r2SCAN predicts that an extra Mg atom in amorphous MoN (relaxed from the largest voids, mean over sites) (remark: a learned potential made the glass) has a Mg Bader charge at the local minimum of 1.70 e, a V_Bader(Mg) at the energy minimum of 4.9 Å³, a Mg magnetic moment at the energy minimum of 0 μ_B and a nearest-neighbour distance from Mg at its equilibrium position of 2.03 Å. r2SCAN gives the magnesium–magnesium complex (Mg(In)–Mg(In)) in bixbyite In2O3 in Ia-3 (charge 0, on the In site with 6 O at 2.13 to 2.23 Å, atom: Mg with 6 O at 2.04 to 2.12 Å, part of the defect) a QTAIM atomic charge of Mg in the ground state of 1.69 e. r2SCAN predicts that the magnesium interstitial (Mg(i)) in NbC in Fm-3m has a partial charge on magnesium from Bader analysis of 1.56 e, a Mg magnetic moment of 0 μ_B, a relaxation volume of 18.3 Å³, a shortest Mg-C interatomic distance of 2.01 Å and a shortest Mg-Nb interatomic distance of 2.34 Å. r2SCAN gives an extra Mg atom in amorphous Ta3N5 (charge +2, mean over cells) (remark: a learned potential made the glass) a QTAIM charge of Mg at the start of migration of 1.73 e, a total spin magnetic moment at the initial NEB endpoint of 0.0 μ_B, a NN distance of Mg (initial state, IS, of the migration path) of 2.13 Å and a deformation energy of the glass, initial site of the hop of 0.99 eV. r2SCAN gives an Mg atom inserted into amorphous Mo2C (seeded in the largest open-volume sites and relaxed, site-averaged) (remark: a learned potential made the glass) a Mg Bader charge in the transition state for the lowest-barrier migration hop of 1.55 e, a QTAIM atomic volume of Mg at the saddle point of the hop with the smallest migration barrier of 5.0 Å³, a magnetic moment of Mg at the easiest hop's saddle of 0 μ_B and a first-neighbor distance of Mg at the saddle of the hop with the lowest activation energy of 2.17 Å.